Calculated properties

When In₄CdAs₄Se (R3m) is calculated with hybrid DFT (HSE06), the calculated band gap E_g is 0.44 eV.
We ran r2SCANh on Zn16OsSi15N32 (P1) and found that its calculated band gap E_g is 2.13 eV.
We ran hybrid DFT (HSE06) on PbSrSi₅N₈ (Pmn2₁) and found that its calculated band gap E_g is 3.83 eV.
When Sr₁₂Tl₁₁NaBr₂₄Cl₁₂ (Cm) (spin-unpolarized) is calculated with r2SCAN+rVV10, the calculated band gap E_g is 4.14 eV.
We ran r2SCANh on Ag₃₁Te₈IS₈O₃₂ (P1) and found that its calculated band gap E_g is 1.81 eV.
When Li₆₀AgNb₁₁O₆₀ (Pm) is calculated with hybrid DFT (HSE06), the calculated band gap E_g is 2.54 eV.
When Ti₂MnO₆ (C2/m) is calculated with r2SCAN+U, the calculated band gap E_g is 1.39 eV.
When TiCu₂RaS₄ (P222₁) is calculated with hybrid DFT (HSE06), the calculated band gap E_g is 2.31 eV.
We ran DFT (r2SCAN) on Sr7Bi2Sn23O32 (P1) and found that its calculated band gap E_g is 0.63 eV.
We ran hybrid DFT (HSE06) on RuYSr₂O₆ (P2₁/c) and found that its calculated band gap E_g is 2.39 eV.
We ran hybrid DFT (HSE06) on Se₂S (C2) and found that its calculated band gap E_g is 2.87 eV.
When AlY₅Si₆O₂₁ (P1) is calculated with PBE0, the calculated band gap E_g is 7.07 eV.